formula, space group, functional, largest g33 over all crystal orientations [mV m/N], maximum thickness-mode coupling k_t² for longitudinal bulk acoustic waves [%], highest piezoelectric coupling k² for thickness-shear vibration [%], "maximum piezoelectric energy-harvesting FOM (e31,f)²/(ε_0ε_r) [GPa]"
Fe7Ge5O18, P1, "r2SCAN+U+rVV10, with HSE06's ε∞", 36.4, 1.2, 2.0, 4.9
CoNiO₁₂V₄, P1, "r2SCAN+U, with HSE06's ε∞", 3.9, 0.0, 0.0, 0.0
Li₂MnSe₄Sn, Pc, "r2SCAN, with PBEsol+U's ε∞", 75.5, 0.9, 1.7, 0.5